| crystal | case | theory | remark | result |
|---|---|---|---|---|
| Co_Si substitutional defect at the coincidence-site interface of B20-type CoSi(001) and Ti-terminated TiN(111) | antisite areal density 1/1.15 nm⁻², 6:15 coincidence-site supercell, twisted by 0°, with 1.5% and -2.4% strain on TiN | r²SCAN | this method missed its lab check; an idealized interface, with no sites tried inside the TiN; the host has moments that may be an artifact; the interface was relaxed in a higher electronic state; the conductor would break within itself first | Rice–Wang strengthening energy per antisite atom on the TiN fracture surface (positive if strengthening, negative if embrittling) 2.01 eV; areal change in work of separation, antisite atom on the TiN fracture surface 0.28 J m-2 |
| substitutional Ni on Si sites at the (110) twin boundary of MnP-type NiSi | one antisite atom per 0.68 nm² | PBEsol | not checked against measurements; the fracture surfaces are metastable | segregation energy at the free surface minus that at the interface per antisite atom (both negative if bound), for the most stable site on either fracture surface 0.27 eV |
| Al_Ni substitutional defect at the NiAl(110)/Ru(0001) coincidence-lattice interface | 0.93 nm² per antisite atom, 8:15 coincidence of surface unit cells, 30° in-plane rotation, strain in Ru of -0.2% and -2.2% | RPBE | the same calculation in r2SCAN missed its lab check; an idealized interface, with no sites tried inside the Ru; the conductor would break within itself first | Rice–Wang strengthening energy per antisite atom on the NiAl fracture surface (positive if strengthening, negative if embrittling) 0.32 eV |
| Co substituting for Si at the symmetric Σ3 [1-10] tilt grain boundary with (112) boundary plane in fluorite CoSi2 | one antisite atom per 1.04 nm² | PBEsol | not checked against measurements; the fracture surfaces are metastable | segregation energy at the free surface minus that at the interface per antisite atom (both negative if bound), for the most stable site on either fracture surface -1.05 eV |
| Ru substituting for Al at the Σ5 (210)[001] symmetric tilt grain boundary in RuAl with the CsCl structure | one antisite atom per 1.19 nm² | RPBE | not checked against measurements | segregation energy at the free surface minus that at the interface per antisite atom (both negative if bound), for the most stable site on either fracture surface 0.65 eV |
| Ti substituting for Si at the coincidence interface of C54 TiSi2(001) with bcc Ta(110) | one antisite atom per 1.18 nm², matched at 6:15 surface cells, rotated by 10.7°, Ta strained by 1.6% and 0.2%, with a the shortest axis and c the longest | PBEsol | the same calculation in r2SCAN missed its lab check; an idealized interface, with no sites tried inside the Ta; the conductor would break within itself first | ΔW_sep per antisite (Rice–Wang, antisite on the Ta fracture surface, negative if embrittling) 3.19 eV |
| Si substituting for Ni at the symmetric Σ3 [1-10] tilt grain boundary with (111) boundary plane in fluorite NiSi2 | one antisite atom per 0.88 nm² | PBEsol | not checked against measurements | segregation energy at the free surface minus that at the interface per antisite atom (both negative if bound), for the most stable site on either fracture surface 0.20 eV |
| Si substituting for Co at the coincidence interface of B20 CoSi(001) with bcc Ta(110) | 1.15 nm² per antisite atom, 6:15 coincidence of surface unit cells, 1° in-plane rotation, strain in Ta of 2.7% and -3.2% | r²SCAN | this method missed its lab check; an idealized interface, with no sites tried inside the Ta; the host has moments that may be an artifact; the interface was relaxed in a higher electronic state; the conductor would break within itself first | Rice–Wang strengthening energy per antisite atom on the CoSi fracture surface (positive if strengthening, negative if embrittling) -0.13 eV; areal change in work of separation, antisite atom on the CoSi fracture surface -0.02 J m-2 |
| Ni substituting for Si at the coincidence interface of Pnma NiSi(010) with Ta-terminated WC-type TaN(0001) | antisite areal density 1/1.42 nm⁻², 5:19 coincidence-site supercell, twisted by 7.4°, with 3.5% and -3% strain on TaN | r²SCAN | this method missed its lab check; an idealized interface, with no sites tried inside the TaN; the host has moments that may be an artifact; the conductor would break within itself first | Rice–Wang strengthening energy per antisite atom on the NiSi fracture surface (positive if strengthening, negative if embrittling) 0.06 eV; areal change in work of separation, antisite atom on the NiSi fracture surface 0.01 J m-2 |
| substitutional Si on Mo sites at the (114)[1-10] symmetric tilt grain boundary of C11b-MoSi2 | one antisite atom per 0.81 nm² | RPBE | not checked against measurements; the fracture surfaces are metastable | ΔW_sep per antisite atom (Rice-Wang, negative for embrittlement), antisite atom at its as-cleaved position -3.24 eV |
| Ni substituting for Al at the Σ3 (111)[1-10] symmetric tilt grain boundary in CsCl-type NiAl | one antisite atom per 0.57 nm² | RPBE | not checked against measurements | segregation energy at the free surface minus that at the interface per antisite atom (both negative if bound), for the most stable site on either fracture surface -0.19 eV |
| atom of cobalt in place of silicon at the coincidence boundary between the Si-terminated (111) face of CoSi2 and (0001)-oriented β-Si3N4 | antisite areal density 1/0.49 nm⁻², 4:1 coincidence-site supercell, twisted by 0°, with -1.2% and -1.2% strain on Si3N4 | PBEsol | the same calculation in r2SCAN missed its lab check; an idealized interface, with no sites tried inside the Si3N4; the fracture surfaces are metastable | Rice–Wang strengthening energy per antisite atom on the CoSi2 fracture surface (positive if strengthening, negative if embrittling) -0.77 eV |